Simulation summary

formula & symmetry & functional & average distance from the Ta site to its 6 nearest neighbors [Å] \\
\hline
ScTaO4 & #14 & DFT (r2SCAN) & 1.992 \\